DFT (PBE) run on Ba2SrTi3O9 in P3m1, +1% [1-100] uniaxial strain finished: mean transverse normal strain = -0.322 %
DFT (PBE) run on RuCo2NiSi8 in R3m, -3% [0001] uniaxial strain finished: mean transverse normal strain = 1.018 %
rev-vdW-DF2 run on hexagonal BN, -0.8% [11-20] uniaxial strain finished: mean transverse normal strain = 0.068 %
DFT (PBEsol) run on wurtzite AlP in P63mc, +2% [11-20] uniaxial strain finished: mean transverse normal strain = -0.537 %